Crystal & Space group & Case & Method & Remark & Result \\
\hline
hexagonal In$_2$Bi & P6$_3$/mmc, hexagonal & (11-20) facet & DFT-r2SCAN & - & r2SCAN activation energy for NH$_3$ dissociation from the gas phase 1.79 eV; r2SCAN E$_{act}$ for NH$_3$_ads dissociation 2.05 eV; r2SCAN saddle-point energy for NH$_3$ dissociation 1.79 eV; adsorption energy of the undissociated NH$_3$ molecule with the r²SCAN meta-GGA -0.26 eV; r²SCAN co-adsorption energy of adjacent NH$_3$ fragments 1.26 eV \\
LaNiAl2 & Cmcm & (010) surface & DFT-r2SCAN & on (010), with the saddle 0.18 eV below the gas & r2SCAN activation energy for NH$_3$ dissociation from the gas phase 0.00 eV \\
ScNiGa2 & Cmcm & (010) surface & DFT-r2SCAN & - & r2SCAN activation energy for NH$_3$ dissociation from the gas phase 0.00 eV; r2SCAN E$_{act}$ for NH$_3$_ads dissociation 0.97 eV; r2SCAN saddle-point energy for NH$_3$ dissociation -0.16 eV; adsorption energy of the undissociated NH$_3$ molecule with the r²SCAN meta-GGA -1.13 eV; r²SCAN co-adsorption energy of adjacent NH$_3$ fragments -1.16 eV \\
hexagonal BaCuBi & P6$_3$/mmc, hexagonal & (10-12) facet & DFT-r2SCAN & - & r2SCAN activation energy for NH$_3$ dissociation from the gas phase 0.41 eV; r2SCAN E$_{act}$ for NH$_3$_ads dissociation 1.12 eV; r2SCAN saddle-point energy for NH$_3$ dissociation 0.41 eV; adsorption energy of the undissociated NH$_3$ molecule with the r²SCAN meta-GGA -0.72 eV; r²SCAN co-adsorption energy of adjacent NH$_3$ fragments -0.52 eV \\
HfCuGe2 & P4/nmm & (112) surface & DFT-r2SCAN & on (112), with the saddle 0.46 eV below the gas & r2SCAN activation energy for NH$_3$ dissociation from the gas phase 0.00 eV \\
tetragonal ScFe$_2$Si$_2$ & I4/mmm, tetragonal & (001) facet & DFT-r2SCAN & on (001), with the saddle 0.39 eV below the gas & r2SCAN activation energy for NH$_3$ dissociation from the gas phase 0.00 eV \\
orthorhombic SrZn & Pnma, orthorhombic & (210) facet & DFT-r2SCAN & - & r2SCAN activation energy for NH$_3$ dissociation from the gas phase 0.23 eV; r2SCAN E$_{act}$ for NH$_3$_ads dissociation 0.99 eV; r2SCAN saddle-point energy for NH$_3$ dissociation 0.23 eV; adsorption energy of the undissociated NH$_3$ molecule with the r²SCAN meta-GGA -0.76 eV; r²SCAN co-adsorption energy of adjacent NH$_3$ fragments -1.26 eV \\
YNiGa2 & Cmcm & (010) surface & DFT-r2SCAN & - & r2SCAN activation energy for NH$_3$ dissociation from the gas phase 0.00 eV; r2SCAN E$_{act}$ for NH$_3$_ads dissociation 0.82 eV; r2SCAN saddle-point energy for NH$_3$ dissociation -0.20 eV; adsorption energy of the undissociated NH$_3$ molecule with the r²SCAN meta-GGA -1.03 eV; r²SCAN co-adsorption energy of adjacent NH$_3$ fragments -1.42 eV \\